AgAlTe2 (space group I-42d), Ni substituting for Ag, 1 in 8; HSE06; substitution energy: -0.03 eV
In$_{4}$Al$_{3}$PAs$_{6}$ (space group R3m), point defect Hg$_\text{In}$ (site 1 of 4), substitution level 1/12; rMS-RPBEl (remark: doubtful); net spin moment of the cell: 0.349 μB; largest spin moment on one atom: 0.040 μB
CdSnS2 (space group P4/mmm), neutral S-on-Sn antisite, 32-atom cell, from the pure elements; BEEF-vdW (remark: doubtful: it includes the strain energy of another functional's geometry); defect formation energy: 2.07 eV
Cs$_{4}$Se$_{2}$Te$_{3}$S (space group P1); MACE-MPA-0 (machine-learned potential); bulk modulus: 10 GPa
NbW$_{2}$Mo, (010) surface slab, slab thickness of about 9 Å, indexed in the ordered cell, Mo atoms nearest the surface replaced with Ta; HSE06; work function: 4.80 eV
YSc$_{3}$In$_{2}$N$_{6}$ (space group P$\bar{3}$m1), point defect Sc$_\text{In}^{0}$, pure-element reservoirs, 36-atom supercell; SCAN+rVV10 (remark: doubtful: it includes the strain energy of another functional's geometry); defect formation energy: -4.49 eV
CaCu$_{2}$GeS$_{4}$ (space group I$\bar{4}$2m), point defect Cl$_\text{S}$, substitution level 1/16; r²SCAN; lattice constant a: 5.847 Å; lattice constant c: 9.742 Å; mean distance from the doped site to its 3 nearest neighbours: 2.623 Å; change in volume per atom: 1.936 %
ScHf3Te8 (space group C2/m), neutral Sc-on-Hf antisite (site 1 of 2), 24-atom cell; rVV10 (remark: doubtful: a label or description may not fit the structure that was computed); density of states within about 0.4 eV of the Fermi level: 0.369 states/eV per atom